Simulation summary

We ran GGA-PBE on Co4GeTi (P-6m2) and found that its total magnetic moment per atom is 0.16 μB per atom. We ran GGA-PBE on O₄TiV (No. 119) (ε_biax = +3.6% in the (001) plane, all other strains zero) and found that its total magnetic moment per atom is 0.17 μB per atom. When CN₂O₂Pr₂ (No. 164) (-0.75% [112̄0] uniaxial strain) is calculated with GGA-PBEsol, the total magnetic moment per atom is 0.57 μB per atom. When CuZnCr4O8 (I-4m2) (+3.6% biaxial strain in the (100) plane) is calculated with DFT-LDA, the total magnetic moment per atom is 0.02 μB per atom. We ran PBE+U on Mn₃O₈Pb₂ (No. 166) and found that its total magnetic moment per atom is 0.69 μB per atom. When CrCuN₂Rb (No. 115) is calculated with GGA-PBE, the total magnetic moment per atom is 0.40 μB per atom. We ran LDA (VWN) on AlMn₂SbY₂ (No. 38) and found that its total magnetic moment per atom is 0.83 μB per atom. When FOTi (No. 166) is calculated with AM05, the total magnetic moment per atom is 0.33 μB per atom. When Mn₂Pd₅Pt (No. 123) (biaxial ε∥ = -0.8%, (110) plane) is calculated with GGA-PBEsol, the total magnetic moment per atom is 1.07 μB per atom. When CrKMnO₄ (No. 62) is calculated with r2SCAN meta-GGA, the total magnetic moment per atom is 0.86 μB per atom. We ran GGA-PBE on Co₄Si₅Zr₂ (No. 72) and found that its total magnetic moment per atom is 0.00 μB per atom. We ran GGA-PBEsol on CoFe₄Pd (No. 6) and found that its total magnetic moment per atom is 2.06 μB per atom.